Computed values

trigonal TaHfMo<sub>4</sub> (space group P-3m1) (in the TaNbMo<sub>4</sub> lattice) was studied in r²SCAN, where its intrinsic resistivity at 300 K equals 9.4 μΩ·cm.

Within r²SCAN, hexagonal ZrTiNSe (space group P-6m2) is found to have an intrinsic resistivity at 300 K of 30.8 μΩ·cm.

Within GGA-PBEsol, tetragonal NiNbAl<sub>2</sub> (space group P4/mmm) is found to have an intrinsic resistivity at 300 K of 15.6 μΩ·cm.

Within r²SCAN, tetragonal RhPt<sub>2</sub>Zn<sub>4</sub> (space group I4/mmm) is found to have an intrinsic resistivity at 300 K of 9.6 μΩ·cm.

Within GGA-PBEsol, hexagonal NbVP (space group P-62m) (remark: doubtful) is found to have an intrinsic resistivity at 300 K of 74.5 μΩ·cm.

tetragonal YB<sub>2</sub>C<sub>2</sub> (space group P4/mbm) (in the LaB<sub>2</sub>C<sub>2</sub> lattice) was studied in GGA-PBEsol, where its intrinsic resistivity at 300 K equals 28.9 μΩ·cm.

Within r²SCAN, BaMg2Pt (space group R3m) is found to have an intrinsic resistivity at 300 K of 34.7 μΩ·cm.

Within GGA-PBEsol, orthorhombic Hf<sub>2</sub>Zr<sub>2</sub>CN<sub>3</sub> (space group Pmm2) (in the Hf<sub>2</sub>Ti<sub>2</sub>CN<sub>3</sub> lattice) is found to have an intrinsic resistivity at 300 K of 8.6 μΩ·cm.

Within GGA-PBEsol, orthorhombic HfTaCN (space group Pmma) (in the HfZrCN lattice) is found to have an intrinsic resistivity at 300 K of 37.9 μΩ·cm.

Within GGA-PBEsol, orthorhombic TaPd<sub>2</sub> (space group Immm) is found to have an intrinsic resistivity at 300 K of 13.9 μΩ·cm.

orthorhombic VWMo<sub>2</sub>Si<sub>8</sub> (space group Pmmm) was studied in GGA-PBEsol, where its intrinsic resistivity at 300 K equals 26.6 μΩ·cm.

tetragonal TaIrRhIn (space group I-4m2) was studied in r²SCAN, where its intrinsic resistivity at 300 K equals 38.6 μΩ·cm.

tetragonal Ti<sub>2</sub>Ru<sub>4</sub>RhAl<sub>3</sub> (space group P4mm) was studied in GGA-PBEsol, where its intrinsic resistivity at 300 K equals 16.1 μΩ·cm.

RuNiRh (space group I4mm) was studied in r²SCAN, where its intrinsic resistivity at 300 K equals 11.4 μΩ·cm.

Within r²SCAN, hexagonal HfZrAsP (space group P-6m2) is found to have an intrinsic resistivity at 300 K of 26.4 μΩ·cm.

trigonal Zr<sub>3</sub>Nb<sub>2</sub>WN<sub>6</sub> (space group P3m1) was studied in GGA-PBEsol, where its intrinsic resistivity at 300 K equals 73.1 μΩ·cm.

HfAlB4 (space group P6/mmm) (2 + 2 superlattice) was studied in r²SCAN, where its intrinsic resistivity at 300 K equals 12.1 μΩ·cm.

tetragonal LuZr<sub>4</sub> (space group I4/m) was studied in GGA-PBEsol, where its intrinsic resistivity at 300 K equals 56.7 μΩ·cm.

hexagonal TaTi<sub>2</sub>AlB<sub>8</sub> (space group P6/mmm) was studied in GGA-PBEsol, where its intrinsic resistivity at 300 K equals 14.4 μΩ·cm.

orthorhombic Ru<sub>2</sub>PtNi (space group Cmmm) ((100) in-plane biaxial strain of +2.4%) was studied in r²SCAN, where its intrinsic resistivity at 300 K equals 17.3 μΩ·cm.

Within GGA-PBEsol, cubic ReGe (space group P2<sub>1</sub>3) (in the ReSi lattice) is found to have an intrinsic resistivity at 300 K of 52.3 μΩ·cm.

rhombohedral La<sub>2</sub>AsTe (space group R3m) was studied in GGA-PBEsol, where its intrinsic resistivity at 300 K equals 57.1 μΩ·cm.

trigonal La<sub>3</sub>Te<sub>2</sub>S (space group P-3m1) (under 2 GPa pressure) was studied in GGA-PBEsol, where its intrinsic resistivity at 300 K equals 31.6 μΩ·cm.

tetragonal Zr<sub>2</sub>CB (space group P4mm) was studied in r²SCAN, where its intrinsic resistivity at 300 K equals 12.6 μΩ·cm.